Calculated properties

- fcc Cu (100)/orthorhombic CoAsS (010) stack, lattice match 3: r²SCAN+rVV10 (remark: this method failed a lab check: work of separation) work of separation 1.86 J/m^2
- monoclinic HfZrO4 (001) [ferroelectric hafnia (100)]/cubic MgS (100) stack: r²SCAN+rVV10 work of separation 1.83 J/m^2, shortest interatomic distance across the interface 1.94 angstrom, interface dipole barrier 0.806 eV
- cubic V3Ge (100)/cubic V3Si (100) stack: r²SCAN+rVV10 work of separation 5.76 J/m^2, shortest interatomic distance across the interface 2.34 angstrom, work function of V3Ge minus that of V3Si -0.693 eV
- MoC (10−10) covered by Sb (0001): r²SCAN+rVV10 work of separation 1.06 J/m^2, work of adhesion (capped at twice the metal surface energy) 0.601 J/m^2, equilibrium contact angle 0 °, interfacial distance 1.98 angstrom
- tetragonal InPS4 (100)/rock-salt MgO (100) stack: r²SCAN+rVV10 work of separation 0.229 J/m^2, shortest interatomic distance across the interface 2.83 angstrom, interface dipole barrier 0.0781 eV
- cubic CoSi2 (111)/cubic Co2MnSi (211) stack, lattice match 3: r²SCAN+rVV10 work of separation 3.32 J/m^2, shortest interatomic distance across the interface 2.28 angstrom, work function of CoSi2 minus that of Co2MnSi 0.899 eV
- Fm-3m CaO(100) on R-3 CaPtF6(12-32): r²SCAN+rVV10 work of separation 0.373 J/m^2, shortest interatomic distance across the interface 2.32 angstrom, interface dipole barrier -1.51 eV
- cubic TiCoSb (110)/cubic CdS (110) stack: r²SCAN+rVV10 work of separation 1.94 J/m^2, shortest interatomic distance across the interface 2.25 angstrom, interface dipole barrier -0.493 eV
- cubic LaSn3 (110)/orthorhombic Cr3C2 (100) stack: r²SCAN+rVV10 work of separation 2.44 J/m^2, shortest interatomic distance across the interface 2.58 angstrom, work function of LaSn3 minus that of Cr3C2 0.134 eV
- tetragonal ZnGa2Te4 (100)/cubic PbS (100) stack: r²SCAN+rVV10 work of separation 0.253 J/m^2, shortest interatomic distance across the interface 3.55 angstrom, interface dipole barrier -0.0154 eV
- orthorhombic Cu2SnTe3 (101)/hexagonal BN (0001) stack: r²SCAN+rVV10 (remark: this method failed a lab check: work of separation) work of separation 0.217 J/m^2
- orthorhombic BaSiN2 (010)/tetragonal CuInS2 (110) stack: r²SCAN+rVV10 work of separation 0.564 J/m^2, shortest interatomic distance across the interface 3.29 angstrom, interface dipole barrier -2.91 eV
- monoclinic PaOBr3 (001)/rhombohedral RbDyS2 (10-14) stack: r²SCAN+rVV10 work of separation 0.198 J/m^2, shortest interatomic distance across the interface 3.15 angstrom, interface dipole barrier 0.553 eV
- cubic CsH (100)/rhombohedral BaSiF6 (10-10) stack: r²SCAN+rVV10 work of separation 0.290 J/m^2, shortest interatomic distance across the interface 2.60 angstrom, interface dipole barrier -1.04 eV
- bcc W (110)/cubic SrPd2 (110) stack: r²SCAN+rVV10 work of separation 3.49 J/m^2, shortest interatomic distance across the interface 2.49 angstrom, work function of W minus that of SrPd2 1.09 eV
- monoclinic ZrTe3 (001)/rock-salt MgO (100) stack: r²SCAN+rVV10 (remark: this method failed a lab check: work of separation) work of separation 0.378 J/m^2
- bcc Mo (111)/trigonal Ge2Sb2Te5 (0001) stack: r²SCAN+rVV10 (remark: this method failed a lab check: work of separation) work of separation 1.86 J/m^2
- zinc-blende ZnTe (110)/cubic LaAlO3 (110) stack: r²SCAN+rVV10 work of separation 0.467 J/m^2, shortest interatomic distance across the interface 1.95 angstrom, interface dipole barrier 0.523 eV
- tetragonal Sr2Nb5O9 (001)/rhombohedral GeTe (11-20) stack: r²SCAN+rVV10 (remark: this method failed a lab check: work of separation) work of separation 0.918 J/m^2
- cubic CsPbCl3 (110)/tetragonal CuInSe2 (110) stack: r²SCAN+rVV10 work of separation 0.366 J/m^2, shortest interatomic distance across the interface 2.48 angstrom, interface dipole barrier -0.964 eV
- cubic FeCo (110)/hexagonal Mg (0001) stack: r²SCAN+rVV10 work of separation 2.63 J/m^2, shortest interatomic distance across the interface 2.50 angstrom, work function of FeCo minus that of Mg 1.31 eV
- fcc Cu (100)/monoclinic Sb2AsS2 (20-1) stack: r²SCAN+rVV10 (remark: this method failed a lab check: work of separation) work of separation 1.17 J/m^2
- tetragonal FePt (101)/orthorhombic Si2N2O (110) stack: r²SCAN+rVV10 (remark: this method failed a lab check: work of separation) work of separation 2.13 J/m^2
- rhombohedral Tl2O (0001)/cubic CsBr (110) stack: r²SCAN+rVV10 work of separation 0.268 J/m^2, shortest interatomic distance across the interface 3.84 angstrom, interface dipole barrier 0.368 eV